First-principles data

| Compound | Case | Functional | W Bader charge [e] | Hirshfeld spin moment of W [Bohr magnetons] | Total magnetisation [Bohr magnetons] | d_min(W–Te) [Å] |
|---|---|---|---|---|---|---|
| one W atom on free-standing pristine monolayer 1H-MoTe2 | where it lands | r²SCAN+rVV10 | 0.29 | 4.08 | 6 | 2.70 |